## gaseous Ru(CO)2(tBu-dad)⁻, doublet, anion of: dicarbonyl(1,4-di-tert-butyl-1,4-diazabutadiene)ruthenium
ωB97X-D3(BJ) results
Hirshfeld charge on Ru: 0.11 e
net Hirshfeld charge of each carbonyl (CO) ligand: -0.31 e
Hirshfeld charge on the 1,4-di-tert-butyl-1,4-diazabutadiene ligand: -0.49 e
Ru Hirshfeld spin population: -0.04
Hirshfeld spin population on each CO ligand: 0.06
Hirshfeld spin population on the 1,4-di-tert-butyl-1,4-diazabutadiene ligand: 0.92